{"formula": "gas-phase bond fission of TiClI yielding TiI + Cl", "xc": "r²SCAN-D4//ωB97X-D3(BJ)", "remark": "not checked against measurements", "BDE(0 K) [eV]": 4.97}
{"formula": "SrTiO₃–LaAlO₃ perovskite superlattice with (001) orientation", "case": "alternating 2 and 2 cation layers, zero stress, space group P4bm, pseudocubic axes with a ≤ b", "xc": "LDA", "remark": "the same calculation in PBEsol on the r2SCAN+rVV10 structure missed its lab check", "electronic contribution to the permittivity along a": 5.44, "bb component of the electronic dielectric tensor": 5.44, "high-frequency dielectric constant along c": 5.21}
{"formula": "clean Mo(110) surface", "case": "surface Mo atom (bonded to 10 Mo, and to N and Hf of the adsorbate; 0.2 Å above the adsorbate-free surface's top heavy atom) beside the adsorbed product of the step Hf(NMe2)4 → Hf(NMe2)3* + NMe2*, at a coverage of 0.89/nm²", "xc": "r²SCAN on r²SCAN+rVV10 geometries", "remark": "the product may have lower forms", "Mo Bader charge (ground state) [e]": 0.23, "Mo Bader charge (core-hole state, incl. hole charge) [e]": -0.22}
{"formula": "bare TiN(100)", "case": "reaction [C2H6N]* + Ru(EtCp)2 → EtCp* + [C2H6N]Ru(EtCp) (Ru(EtCp)2 = bis(ethylcyclopentadienyl)ruthenium) at a full inhibitor layer of bis(dimethylamino)dimethylsilane (bound by SiMe2(NMe2)2 → SiC4H12N* + C2H6N*; 1.1 per nm²), less one molecule per cell,, 1.78 nm² cell", "xc": "optB88-vdW//r²SCAN+rVV10", "remark": "not checked against measurements; from a constrained structure, not a true saddle", "saddle-point energy relative to the isolated reactants [eV]": 1.56, "surface reaction barrier starting from the adsorbed state [eV]": 2.77}
{"formula": "NH₂/NH₃-terminated AlN(0001) (3:1, one adsorbate on each top Al atom)", "case": "Zr atom (bonded to 4 Cl, and to 3 N of the surface) of intact adsorbed ZrCl4, at a coverage of 1.00/nm²", "xc": "HSE06 ΔSCF on r²SCAN+rVV10 geometries", "remark": "not checked against measurements; the slab has an unscreened polarization field; less sure for a transition metal in a compound", "Zr 3d5/2 BE shift from Zr with 4 bonded Cl neighbors in ZrCl₄ vapor [eV]": -3.94}
{"formula": "gaseous Ta(SH)4⁺", "case": "singlet, cation of: tetrakis(sulfanyl)tantalum", "xc": "ωB97X-D3(BJ)", "shortest central atom–ligand distance d(Ta–S) [Å]": 2.283, "longest centre–ligand distance r_max(Ta–S) [Å]": 2.307, "minimum bond angle θ(S–Ta–S) [deg]": 106, "largest S–Ta–S bond angle [deg]": 115}
{"formula": "step in which adsorbed CCHCH₂CO and adsorbed O react to give adsorbed CCHCHCO and adsorbed OH on Ru(0001)", "xc": "RPBE//rev-vdW-DF2", "activation energy Ea (reference: reactants adsorbed separately) [eV]": 1.31}
{"formula": "SiOCH modeled as methylated amorphous SiO₂ with 2.8 Si-CH₃ and 1.4 OH groups per nm², following O-H* + MoOF₄ → O-MoOF₃* + HF", "case": "reaction MoOF3* + H2 → MoHF3(OH)*, supercell area of 1.45 nm²", "xc": "r²SCAN+rVV10", "remark": "one patch of a glass that a learned potential made; the reference surface relaxed to a lower form; the slab may have a lower form", "Bader net atomic charge of the reacting Mo at the saddle point [e]": 2.89, "Bader net atomic charge of the reacting O at the saddle point [e]": -0.86}